DFT results

aminated m-HfO2(001) slab carrying bridge-bonded NH2 (3.8 nm⁻²) and bridge-bonded OH (3.8 nm⁻²), reaction O-H* + MoCl5 → O-MoCl4* + HCl, A = 1.06 nm², P = 10 Pa | transition-state theory on optB88-vdW//r2SCAN+rVV10 (remark: not checked against measurements; the slab has a lower form; with estimated vibrations) | EA (Arrhenius) for volatile product desorption at 250 °C 0.31 eV | log10(k_des/s⁻¹) of the gaseous product at 250 °C 12.6
α-cristobalite SiO2(101) with 4.9 Si-H per nm², reaction Si-H* + RuCp2 → Si-Ru(C5H5)* + CpH (RuCp2 = bis(cyclopentadienyl)ruthenium), 1.63 nm² cell, gas at 10 Pa | transition-state theory on rev-vdW-DF2//r2SCAN+rVV10 (remark: not checked against measurements) | EA (Arrhenius) for volatile product desorption at 250 °C 0.60 eV | log10(k_des/s⁻¹) of the gaseous product at 250 °C 11.2